{"compound": "YCo2BGe", "space_group": "I4mm, no. 107", "method": "DFT-r2SCAN", "formation energy [eV/atom]": -0.49}
{"compound": "NbMo2In9", "space_group": "Fmmm, no. 69", "method": "DFT-HSE06", "formation energy [eV/atom]": 0.16}
{"compound": "AlZrZnSn", "space_group": "Pmmm, no. 47", "method": "DFT-PBEsol", "formation energy [eV/atom]": -0.35}
{"compound": "YRhNiB2C", "space_group": "I-4m2", "method": "LAK", "formation energy [eV/atom]": -0.61}
{"compound": "Ga4AlAs2P3", "space_group": "Imm2", "method": "PET-OMat-S (machine-learned potential)", "formation energy [eV/atom]": -0.41}
{"compound": "TaMo2", "space_group": "Fd-3m, no. 227", "method": "PET-MAD-S 1.6 (machine-learned potential)", "formation energy [eV/atom]": -0.08}
{"compound": "Ag4TeSe", "space_group": "P4mm, no. 99", "method": "r2SCAN+D3(BJ)", "formation energy [eV/atom]": -0.04}
{"compound": "Bi3AlS6", "space_group": "R3m, no. 160", "method": "DFT (LDA)", "remark": "doubtful: it includes the strain energy of another functional's geometry", "formation energy [eV/atom]": -0.56}
{"compound": "Sr2Pd", "space_group": "I4/mcm, no. 140", "method": "PET-MAD-S 1.6 (machine-learned potential)", "formation energy [eV/atom]": -0.40}
{"compound": "YSc2In2N5", "space_group": "I4/mmm, no. 139", "method": "DFT-r2SCAN", "formation energy [eV/atom]": -1.19}
{"compound": "MgRhZnGa", "space_group": "F-43m, no. 216", "method": "r2SCAN+SOC", "formation energy [eV/atom]": -0.33}
{"compound": "Cd2YSi2", "space_group": "I4/mmm, no. 139", "method": "TPSS", "remark": "doubtful: it includes the strain energy of another functional's geometry", "formation energy [eV/atom]": -0.20}
{"compound": "MgSc2Se4", "space_group": "R-3m, no. 166", "method": "r2SCAN+rVV10", "remark": "doubtful: it includes the strain energy of another functional's geometry", "formation energy [eV/atom]": -1.57}
{"compound": "BeCu2SnTe4", "space_group": "I-42m", "method": "DFT-HSE06", "formation energy [eV/atom]": -0.31}
{"compound": "YLuV2O8", "space_group": "I-4, no. 82", "method": "r2SCAN+D3(BJ)-ATM", "formation energy [eV/atom]": -3.28}
{"compound": "Ti4GeC2Sb", "space_group": "P-6m2, no. 187", "method": "LAK", "remark": "doubtful: it includes the strain energy of another functional's geometry", "formation energy [eV/atom]": -0.71}
{"compound": "HfTiSe4", "space_group": "C2/c", "method": "r2SCAN+rVV10", "formation energy [eV/atom]": -1.41}
{"compound": "Cd2GeSiP4", "space_group": "I-4, no. 82", "method": "SOGGA", "formation energy [eV/atom]": -0.12}
{"compound": "BiIn2ScTe6", "space_group": "Cm", "method": "r2SCAN+D3(BJ)", "formation energy [eV/atom]": -0.59}
{"compound": "HfZrS4", "space_group": "C2/c, no. 15", "method": "rVV10", "formation energy [eV/atom]": -1.70}
{"compound": "SrAlSiP3", "space_group": "P21, no. 4", "method": "DFT-PBEsol", "formation energy [eV/atom]": -0.60}
{"compound": "ZrTa2MoSi2", "space_group": "Cm, no. 8", "method": "DFT (LDA)", "remark": "doubtful: it includes the strain energy of another functional's geometry", "formation energy [eV/atom]": -0.55}
{"compound": "Mg2GeSiP4", "space_group": "I-4, no. 82", "method": "MACE-MPA-0 (machine-learned potential)", "formation energy [eV/atom]": -0.39}
{"compound": "LaAgMg3In2", "space_group": "P-4m2, no. 115", "method": "TM", "formation energy [eV/atom]": -0.22}
{"compound": "NbCu2", "space_group": "I4/mmm, no. 139", "method": "vdW-DF", "formation energy [eV/atom]": 0.09}
{"compound": "Nb2WTaC4", "space_group": "Cm", "method": "r2SCAN+SOC", "formation energy [eV/atom]": -0.25}
{"compound": "WMoSSe3", "space_group": "P3m1", "method": "r2SCAN+D3(BJ)", "formation energy [eV/atom]": -0.76}
{"compound": "BaLaCoS4", "space_group": "I4mm, no. 107", "method": "DFT-PBEsol", "formation energy [eV/atom]": -1.53}
{"compound": "Ge7C", "space_group": "Amm2", "method": "DFT (LDA)", "formation energy [eV/atom]": 0.34}
{"compound": "HfZr4S10", "space_group": "C2/m, no. 12", "method": "rMS-RPBEl", "remark": "doubtful: it includes the strain energy of another functional's geometry", "formation energy [eV/atom]": -1.51}
{"compound": "MgCdZnSe2S", "space_group": "C2, no. 5", "method": "optB88-vdW", "remark": "doubtful: it includes the strain energy of another functional's geometry", "formation energy [eV/atom]": -0.94}
{"compound": "Zr2Ag3Ge", "space_group": "Pmm2", "method": "N12", "formation energy [eV/atom]": -0.20}